{"compound": "gaseous CH3N(CH3)CH2CH(CH3)OSiH2SiH3", "method": "ωB97X-D3(BJ)", "permanent electric dipole moment (μ) [D]": 3.01}
{"compound": "bond scission of adsorbed SiF2N(CH3)2 that gives N(CH3)2* and SiF2* on the Si-terminated (110) surface of Mo3Si", "method": "RPBE//rev-vdW-DF2", "energy barrier for the surface reaction from the adsorbed initial state [eV]": 0.87}
{"compound": "amorphous SiO2 with 4.1×10¹⁴ OH/cm²", "system": "reaction O-[C3H9Si]* + Hf(NEtMe)4 → O-Hf(NEtMe)3* + [C3H9Si]NEtMe (Hf(NEtMe)4 = tetrakis(ethylmethylamido)hafnium) at a full inhibitor layer of (dimethylamino)trimethylsilane (bound by SiMe3(NMe2) + H* → SiC3H9* + C2H7N; 2.8 per nm²), 1.45 nm² supercell, gas pressure 10 Pa", "method": "transition-state theory on HSE06-D3(BJ)//r2SCAN+rVV10", "remark": "not checked against measurements; a higher saddle may lie on the way; from a constrained structure, not a true saddle; one patch of a glass that a learned potential made; the slab has a lower form; with estimated vibrations", "log10 of the forward rate constant from the adsorbed state (s⁻¹) at 250 °C": -18.7}
{"compound": "single layer of NbOI2-type NbOI2", "system": "εxx = εyy = -4%, geometry optimized from a polar structure", "method": "LDA", "remark": "not checked against measurements; it has no polar well", "calculated band-gap energy [eV]": 0.3}